First-principles data

| crystal | symmetry | functional | remark | magnetic moment [Bohr magnetons per atom] |
|---|---|---|---|---|
| Al2SiB2 | P63cm | r2SCAN | - | 0.0 |
| HfRu8Si7 | No. 146 | r2SCAN | - | 0.0 |
| CsK7Si8 | Pa-3 | r2SCAN | - | 0.0 |
| Lu4Bi2Mg5Ge5O24 | I-42d | r2SCAN | - | 0.0 |
| TlSc3S5 | No. 11 | r2SCAN | - | 0.0 |
| Mg2Ge3O8 | No. 166 | HSE06 | - | 0.0 |
| MgZnBeF6 | No. 33 | HSE06 | - | 0.0 |
| Cu2GeSe3 (copper germanium selenide) | No. 9 | HSE06 | - | 0.0 |
| MnIn31As31Se | No. 160 | r2SCAN+rVV10 | - | 0.0 |
| NiIrAlGe2 | No. 99 | r2SCAN | the magnetic order is undecided | 0.0 |
| LiCuAl2Se4 | No. 7 | r2SCAN+rVV10 | - | 0.0 |
| Pt7AuO15F | No. 144 | B3LYP | - | 0.0 |